With SOGGA, we obtain for monoclinic KRbTlI3 in #15 an energy of mixing ΔE_mix (reference states: K2TlI3 and Rb2TlI3, both in space group Immm) of 0.861 meV atom⁻¹.